First-principles data

YAl3N4 (space group No. 8), Nb-on-Y substitution, ordered phase of the alloy by DFT-r2SCAN (remark: this charge state isn't settled) -> nearest-neighbour distance dNN of Nb (neighbour: N), charge 0 2.04 Å, off-centre displacement of the Nb atom at charge 0 0.15 Å